{"compound": "Na6CrP4", "space_group": "P63mc", "method": "PBE", "lattice parameter a [Å]": 9.025, "c [Å]": 7.088}